Calculated properties

Mg4Ti2O3N3 (space group #164); r2SCAN, for the best-conducting or the mean polarisation; photon energy at which the interband ε_2 reaches 1 for the best-conducting or the mean polarization 0.90 eV
In3SeS3 (space group #160); r2SCAN+rVV10, for the best-conducting or the mean polarisation; photon energy at which the interband ε_2 reaches 1 for the best-conducting or the mean polarization 2.30 eV; lowest plasmon energy for the most conductive or the average polarisation 1.40 eV
Cs8Rb3O4 (space group P-3m1); r2SCAN, for the best-conducting or the mean polarisation; photon energy at which the interband ε_2 reaches 1 for the best-conducting or the mean polarization 0.45 eV; lowest plasmon energy for the most conductive or the average polarisation 1.25 eV
Ge4W3N9 (space group #187); r2SCAN, for the best-conducting or the mean polarisation; photon energy at which the interband ε_2 reaches 1 for the best-conducting or the mean polarization 1.15 eV; lowest plasmon energy for the most conductive or the average polarisation 0.85 eV
Sc2NF2 (space group #164); r2SCAN, for the best-conducting or the mean polarisation; photon energy at which the interband ε_2 reaches 1 for the best-conducting or the mean polarization 2.28 eV; lowest plasmon energy for the most conductive or the average polarisation 2.16 eV
Na3Sc3Zr2O6N2 (space group #166); r2SCAN+rVV10, for the best-conducting or the mean polarisation; photon energy at which the interband ε_2 reaches 1 for the best-conducting or the mean polarization 2.38 eV; lowest plasmon energy for the most conductive or the average polarisation 1.86 eV
Sc2ZrN3 (space group P-3m1); r2SCAN, for the best-conducting or the mean polarisation; photon energy at which the interband ε_2 reaches 1 for the best-conducting or the mean polarization 0.49 eV; lowest plasmon energy for the most conductive or the average polarisation 2.01 eV
ZnSb3O8 (space group #113); r2SCAN, for the best-conducting or the mean polarisation; photon energy at which the interband ε_2 reaches 1 for the best-conducting or the mean polarization 1.22 eV; lowest plasmon energy for the most conductive or the average polarisation 1.07 eV
K5Ba2Te3 (space group #160); r2SCAN+rVV10, for the best-conducting or the mean polarisation; photon energy at which the interband ε_2 reaches 1 for the best-conducting or the mean polarization 2.77 eV; lowest plasmon energy for the most conductive or the average polarisation 1.40 eV
KNaCaCuO2 (space group #119); r2SCAN, for the best-conducting or the mean polarisation; photon energy at which the interband ε_2 reaches 1 for the best-conducting or the mean polarization 1.02 eV; lowest plasmon energy for the most conductive or the average polarisation 0.88 eV
Ba7O6 (space group #139); r2SCAN, for the best-conducting or the mean polarisation; photon energy at which the interband ε_2 reaches 1 for the best-conducting or the mean polarization 0.90 eV; lowest plasmon energy for the most conductive or the average polarisation 0.89 eV
Bi4Sc2In6Ga4O21 (space group #8); r2SCAN, for the best-conducting or the mean polarisation; photon energy at which the interband ε_2 reaches 1 for the best-conducting or the mean polarization 2.09 eV; lowest plasmon energy for the most conductive or the average polarisation 1.89 eV
Mg13GeO12 (space group #194); r2SCAN, for the best-conducting or the mean polarisation; photon energy at which the interband ε_2 reaches 1 for the best-conducting or the mean polarization 1.79 eV; lowest plasmon energy for the most conductive or the average polarisation 1.69 eV
Sr2NdO3 (space group #71); r2SCAN+rVV10, for the best-conducting or the mean polarisation; photon energy at which the interband ε_2 reaches 1 for the best-conducting or the mean polarization 4.81 eV; lowest plasmon energy for the most conductive or the average polarisation 2.41 eV
LiCaO (space group #129); r2SCAN, for the best-conducting or the mean polarisation; photon energy at which the interband ε_2 reaches 1 for the best-conducting or the mean polarization 2.58 eV; lowest plasmon energy for the most conductive or the average polarisation 2.07 eV
Ag2Br (space group #63); r2SCAN, for the best-conducting or the mean polarisation; photon energy at which the interband ε_2 reaches 1 for the best-conducting or the mean polarization 2.35 eV; lowest plasmon energy for the most conductive or the average polarisation 1.50 eV
Ca3LaO4 (space group R-3m); r2SCAN, for the best-conducting or the mean polarisation; photon energy at which the interband ε_2 reaches 1 for the best-conducting or the mean polarization 1.22 eV; lowest plasmon energy for the most conductive or the average polarisation 1.82 eV
LiMgTaO3 (space group #44); r2SCAN+rVV10, for the best-conducting or the mean polarisation; photon energy at which the interband ε_2 reaches 1 for the best-conducting or the mean polarization 0.33 eV; lowest plasmon energy for the most conductive or the average polarisation 2.79 eV
Ba4PbBi2SnO12 (space group #146); r2SCAN, for the best-conducting or the mean polarisation; photon energy at which the interband ε_2 reaches 1 for the best-conducting or the mean polarization 0.87 eV; lowest plasmon energy for the most conductive or the average polarisation 0.51 eV
BaAuO2 (space group #123); r2SCAN, for the best-conducting or the mean polarisation; photon energy at which the interband ε_2 reaches 1 for the best-conducting or the mean polarization 2.22 eV; lowest plasmon energy for the most conductive or the average polarisation 2.16 eV